Calculated properties

| compound | space group | theory | imaginary part of the dielectric constant due to interband transitions at 0.5 eV | imaginary part of the dielectric constant due to interband transitions at 0.75 eV | imaginary part of the dielectric constant due to interband transitions at 1 eV | imaginary part of the dielectric constant due to interband transitions at 1.25 eV | imaginary part of the dielectric constant due to interband transitions at 1.5 eV | imaginary part of the dielectric constant due to interband transitions at 2 eV |
|---|---|---|---|---|---|---|---|---|
| MgNi3B2 | P6422 | r2SCAN meta-GGA | 111 | 50 | 30 | 27 | 23 | 20 |